First-principles data

NbCl5_ads → NbCl4_ads + Cl_ads on silicon-terminated NbSi2(10-12) by harmonic transition-state theory on optB88-vdW//rev-vdW-DF2 (remark: the same calculation in rev-vdW-DF2 missed its lab check on barriers; the surface itself rearranges; it probably has a faster way to split) -> log10 of the forward rate constant in s⁻¹ (200 °C) 10.5, log10 of the forward rate constant in s⁻¹ (300 °C) 11.0, log10 of the forward rate constant in s⁻¹ (400 °C) 11.3, log10 of the backward rate constant in s⁻¹ (300 °C, per site at unit coverages) 5.1, log10 of the reaction probability per collision from the gas (300 °C) 0.0
cyclo[C(CH2CH3)(SiH)CHCHCHCH]* ⟶ cyclo[C(CH2CH3)(Si)CHCHCHCH]* + H* on CoSi2(111) with Si termination by harmonic transition-state theory on rev-vdW-DF2 (remark: this method missed its lab check on barriers) -> log10 of the forward rate constant in s⁻¹ (200 °C) 3.2, log10 of the forward rate constant in s⁻¹ (300 °C) 4.9, log10 of the forward rate constant in s⁻¹ (400 °C) 6.1, log10 of the backward rate constant in s⁻¹ (300 °C, per site at unit coverages) 3.0